Computed values

Compound; Space group; System; measured; Functional; Remark; Result
intermetallic AlPt; P4/mmm; -; -; LAK; -; D(E) averaged from about 0.4 eV below to about 0.4 eV above EF 0.316 states/eV per atom
NiCu2Sn2; P-6m2; +3.6% shear strain between [1-100] and [0001]; -; PBEsol; -; "D(E) averaged from about 0.2 eV below to about 0.2 eV above EF 0.270 states/eV per atom; E_strain 3.062 meV atom⁻¹; shear stress component 1.653 GPa"
intermetallic TiAgCo4; F-43m; -; -; PBEsol; "doubtful; without LO-TO splitting"; highest-frequency Γ mode without LO–TO splitting 387 cm-1
Mg2AgGaTe4 (magnesium silver gallium telluride); I-42m; uniaxial [001] strain of +3%; -; r2SCAN; without LO-TO splitting; highest-frequency Γ mode without LO–TO splitting 261 cm-1
ordered LiZnAs0.5P0.5; Cm; uniaxial [100] strain of +1.2%; -; r2SCAN; -; "E_strain 0.753 meV atom⁻¹; tension-positive uniaxial stress 1.267 GPa"
Rb3AuI2 (rubidium gold iodide); Immm; -; -; WC; doubtful; CBM effective mass 0.71 m_e
In5AlP6 (indium aluminum phosphide); P-4m2; -; -; LDA; -; harmonic mean of the directional hole effective masses 0.157 m_e
L12 AlCu3; -; -; -; HSE06; -; frequency of the lowest Γ-point optical mode (negative values denote imaginary frequencies) 154.8 cm-1
intermetallic Ca2Pd3; Immm; -; -; PET-OMat-S (machine-learned potential); -; frequency of the lowest Γ-point optical mode (negative values denote imaginary frequencies) 63.82 cm-1
RbCdInI6 (rubidium cadmium indium iodide); P312; -; -; PBEsol; -; "elastic stiffness constant C13 8.19 GPa; elastic stiffness constant C33 9.25 GPa; elastic stiffness constant C44 4.35 GPa; ν_VRH 0.335; longitudinal sound velocity vl (polycrystalline) 1.893 km s⁻¹; transverse wave speed cT in a polycrystalline solid 0.943 km s⁻¹"
intermetallic CaMgPd2Zn; I-4m2; -; -; LDA; doubtful: it includes the strain energy of another functional's geometry; enthalpy of formation -0.6 eV per atom
Ta3InB (tantalum indium boride); Pm-3m; -; -; r2SCAN; -; enthalpy of formation 0.0 eV per atom
In3Al2As5; I-4m2; on the lattice of In3Al2P5; -; HSE06; -; computed minimum direct band gap 1.630 eV
Al2Tl2SSe3; P3m1; -3% biaxial strain in the (0001) plane; -; LDA; -; frequency of the lowest Γ-point optical mode (negative values denote imaginary frequencies) 31.17 cm-1
intermetallic Mg3Hf4Zr2; P-1; -; -; LDA; -; computed energy gap 0.0 eV
BeZn3Cd2S4Se2; P1; -; -; PBEsol; -; CBM effective mass 0.16 m_e
boron phosphide (BP); P-6m2; uniaxial [1-100] strain of -2%; unstrained BP (F-43m): band gap = 2.0 eV (298 K); GLLB-SC; -; computed energy gap 1.2 eV
TaNb2N3 (tantalum niobium nitride); Imm2; -; -; r2SCAN; -; frequency of the lowest Γ-point optical mode (negative values denote imaginary frequencies) 93.52 cm-1
TiNi4Ga; C2/m; -; -; LDA; doubtful: the average over energy may be far from the value at the Fermi level itself, and can even change the other way; D(E) averaged from about 0.4 eV below to about 0.4 eV above EF 0.695 states/eV per atom
TaAlB; Cmcm; -; -; CHGNet 0.3.0 (machine-learned potential); -; volume 13 Å^3/atom
CdSn3Te4 (cadmium tin telluride); P4/mmm; -; CdSn3Te4 (rock salt, Fm-3m): optical gap = 0.8 eV (film, direct, optical transmittance); HSE06; -; computed energy gap 0.0 eV
Zr2SnS5Se; P3m1; pressurized to 1 GPa; -; rVV10; -; volume 23 Å^3/atom
Ba2PSbO6; Fm-3m; -; -; LDA; -; CBM effective mass 0.39 m_e
AcZn2PN4; I-42m; -; -; PBEsol+SOC; doubtful: it includes the strain energy of another functional's geometry; enthalpy of formation -0.8 eV per atom
GaPSSe3; P1; +1% biaxial strain in the (001) plane; -; HSE06; -; computed energy gap 2.6 eV
copper zinc silicon selenide (Cu2ZnSiSe4); I-42m; cell parameters taken from Cu2ZnGeSe4; unstrained Cu2ZnSiSe4 (wurtz-stannite, Pmn21): band gap = 2.2 eV (indirect, E parallel to c, extrapolated to 0 K); PBEsol; -; computed energy gap 0.3 eV
ordered Cs0.5Li0.5AgTe; P-3m1; -; -; MS-PBEl; -; computed energy gap 0.9 eV
europium dicarbide (EuC2); I4/mmm; -; -; PBEsol+U; doubtful: the result may owe much to the strain of another method's geometry; "D(E) averaged from about 0.2 eV below to about 0.2 eV above EF 0.615 states/eV per atom; ⟨vF⟩ 1.854 10⁵ m/s; spin polarization near the Fermi level 84.14 %; maximum local spin moment 6.531 μ_B"
intermetallic Ti2NbGa; Fm-3m; -; -; PBEsol; -; "elastic stiffness constant C44 86.49 GPa; direction-averaged Drude plasma frequency 4.550 eV; directionally averaged resistivity–mean free path product 9.555 10⁻¹⁶ Ω m²; ν_VRH 0.318; longitudinal sound velocity vl (polycrystalline) 5.771 km s⁻¹; transverse wave speed cT in a polycrystalline solid 2.981 km s⁻¹"
intermetallic TaNb2Cr2Mo; Cmmm; ε_biax = +1.2% in the (010) plane; -; r2SCAN; -; "unit-cell parameter a 3.208 Å; b-axis lattice constant 4.503 Å; length of lattice vector c 12.96 Å; ρ 10.06 g cm⁻³; average nearest-neighbor distance ⟨dNN⟩ 2.649 Å; shortest Ta–X distance (X in the first shell) 2.626 Å"
BaAgI2Br; C2; -; -; GW (G0W0@r2SCAN); -; computed minimum direct band gap 4.627 eV
CaMg2H6 (calcium magnesium hydride); P4/mmm; cell parameters taken from SrMg2H6; -; HSE06; without LO-TO splitting; highest-frequency Γ mode without LO–TO splitting 1586 cm-1